Simulation summary

1. aqueous conversion of [Sc(C2H5NO2)(OH)(H2O)4]²⁺ (pentagonal bipyramidal, singlet, ligand bound by 2 carboxyl O, protonated at amine N) to [Sc(C2H4NO2)(H2O)5]²⁺ (capped trigonal prismatic, singlet, ligand bound by 1 amine N and 1 carboxyl O), balanced by liquid water; ligand, in any protonation state: glycinate: r2SCAN-D4/SMD//B3LYP-D4 with no outer waters (remark: not checked against measurements) standard Gibbs free energy change at 25 °C 14.2 kJ mol⁻¹
2. aqueous conversion of [Al(C5H8NO4)(OH)(H2O)4]⁺ (octahedral, singlet, ligand bound by 1 carboxyl O, protonated at amine N) to [Al(C5H8NO4)(OH)(H2O)3]⁺ (octahedral, singlet, ligand bound by 2 carboxyl O, protonated at amine N), balanced by liquid water; ligand, in any protonation state: L-glutamate: ωB97M-V/SMD//B3LYP-D4 with no outer waters (remark: not checked against measurements) standard Gibbs free energy change at 25 °C -0.8 kJ mol⁻¹
3. aqueous conversion of [FeCl5(H2O)]²⁻ (octahedral, sextet) to [FeCl5]²⁻ (trigonal bipyramidal, sextet), water gained or lost referenced to the liquid: ωB97M-V/SMD//B3LYP-D4 with 12 explicit outer waters and a learned potential's vibrations (remark: not checked against measurements; unsure by about 10 kJ/mol) standard Gibbs free energy change at 25 °C 11.0 kJ mol⁻¹
4. aqueous conversion of [Zn(C6H5O7)(H2O)3]⁻ (octahedral, singlet, ligand bound by 1 alcohol OH and 2 carboxyl O, protonated at coordinated alcohol O) to [Zn(C6H5O7)(H2O)2]⁻ (trigonal bipyramidal, singlet, ligand bound by 1 alcohol OH and 2 carboxyl O, protonated at coordinated alcohol O), balanced by liquid water; ligand, in any protonation state: citrate: PBE0-D3(BJ)/SMD//B3LYP-D4 with no outer waters (remark: not checked against measurements) standard Gibbs free energy change at 25 °C 2.6 kJ mol⁻¹
5. the aqueous conversion of [Pb(NO3)2(H2O)2] (roughly pentagonal pyramidal, singlet, ligand bound by 4 O) to [Pb(NO3)2(H2O)] (square pyramidal, singlet, ligand bound by 4 O), balanced by liquid water; ligand, in any protonation state: nitrate: r2SCAN-D4/SMD//B3LYP-D4 with no outer waters (remark: not checked against measurements; a structure keeps a stray imaginary mode) standard Gibbs free energy change at 25 °C 3.2 kJ mol⁻¹
6. the aqueous conversion of H3P2O7⁻ (singlet, protonated at phosphoryl O ×3) to H3P2O7⁻ (singlet, closed by a hydrogen bond from an acidic OH to another of its oxygens, protonated at phosphoryl O ×3), ligand, in any protonation state: pyrophosphate: LC-ωPBE-D3(BJ)/SMD//B3LYP-D4 with no outer waters (remark: not checked against measurements) standard Gibbs free energy change at 25 °C -12.9 kJ mol⁻¹
7. aqueous conversion of [Cu(C2H4N4)(OH)(H2O)3]⁺ (square pyramidal, doublet, ligand bound by 1 ring N, protonated at ring N) to [Cu(C2H4N4)(OH)(H2O)2]⁺ (square planar, doublet, ligand bound by 1 ring N, protonated at ring N), balanced by liquid water; ligand, in any protonation state: 3-amino-1,2,4-triazole: r2SCAN-D4/SMD//B3LYP-D4 with no outer waters (remark: not checked against measurements) standard Gibbs free energy change at 25 °C 2.9 kJ mol⁻¹
8. aqueous conversion of [NbOF3(H2O)2] (distorted octahedral, singlet) to [NbOF3(H2O)] (square pyramidal, singlet), water gained or lost referenced to the liquid: LC-ωPBE-D3(BJ)/SMD//B3LYP-D4 with no outer waters (remark: not checked against measurements) standard Gibbs free energy change at 25 °C 14.9 kJ mol⁻¹
9. aqueous conversion of [WO3F(OH)]²⁻ (trigonal bipyramidal, singlet) to [WO2F(OH)3]²⁻ (octahedral, singlet), water gained or lost referenced to the liquid: ωB97M-V/SMD//B3LYP-D4 with 12 explicit outer waters and a learned potential's vibrations (remark: not checked against measurements; unsure by about 10 kJ/mol) standard Gibbs free energy change at 25 °C 3.0 kJ mol⁻¹
10. aqueous conversion of [TiO(C2H6O7P2)(H2O)3] (distorted octahedral, singlet, ligand bound by 2 phosphoryl O, protonated at alcohol O and phosphoryl O ×2) to [Ti(C2H6O7P2)(OH)2(H2O)] (octahedral, singlet, ligand bound by 1 alcohol OH and 2 phosphoryl O, protonated at coordinated alcohol O and phosphoryl O ×2), balanced by liquid water; ligand, in any protonation state: 1-hydroxyethane-1,1-diphosphonate: PBE0-D3(BJ)/SMD//B3LYP-D4 with no outer waters (remark: not checked against measurements) standard Gibbs free energy change at 25 °C 3.4 kJ mol⁻¹
11. aqueous conversion of [Cu(C6H6O7)(H2O)3] (octahedral, doublet, ligand bound by 1 alcohol OH and 2 carboxyl O, protonated at carboxyl O and coordinated alcohol O) to [Cu(C6H6O7)(H2O)2] (square pyramidal, doublet, ligand bound by 1 alcohol O and 2 carboxyl O, protonated at carboxyl O ×2), balanced by liquid water; ligand, in any protonation state: citrate: LC-ωPBE-D3(BJ)/SMD//B3LYP-D4 with no outer waters (remark: not checked against measurements) standard Gibbs free energy change at 25 °C -4.0 kJ mol⁻¹
12. the aqueous conversion of [AlCl2(OH)(H2O)3] (octahedral, singlet) to [AlCl2(OH)(H2O)] (tetrahedral, singlet), balanced by liquid water: r2SCAN-D4/SMD//B3LYP-D4 with no outer waters (remark: not checked against measurements) standard Gibbs free energy change at 25 °C -1.8 kJ mol⁻¹
13. the aqueous conversion of [GeF5(H2O)]⁻ (octahedral, singlet) to [GeF5]⁻ (trigonal bipyramidal, singlet), balanced by liquid water: LC-ωPBE-D3(BJ)/SMD//B3LYP-D4 with no outer waters (remark: not checked against measurements) standard Gibbs free energy change at 25 °C 12.2 kJ mol⁻¹
14. the aqueous conversion of [WOF3(H2O)2] (distorted octahedral, doublet) to [WOF3(H2O)] (square pyramidal, doublet), balanced by liquid water: LC-ωPBE-D3(BJ)/SMD//B3LYP-D4 with no outer waters (remark: not checked against measurements) standard Gibbs free energy change at 25 °C 15.6 kJ mol⁻¹
15. aqueous conversion of [Co(NH3)(H2O)5]²⁺ (octahedral, quartet) to [Co(NH3)(H2O)4]²⁺ (trigonal bipyramidal, quartet), water gained or lost referenced to the liquid: r2SCAN-D4/SMD//B3LYP-D4 with no outer waters (remark: not checked against measurements) standard Gibbs free energy change at 25 °C 19.8 kJ mol⁻¹
16. the aqueous conversion of [TiO(CHO2)(OH)(H2O)3] (distorted octahedral, singlet, ligand bound by 1 carboxyl O) to [TiO(CHO2)(OH)(H2O)2] (square pyramidal, singlet, ligand bound by 1 carboxyl O), balanced by liquid water; ligand, in any protonation state: formate: ωB97M-V/SMD//B3LYP-D4 with no outer waters (remark: not checked against measurements) standard Gibbs free energy change at 25 °C 0.3 kJ mol⁻¹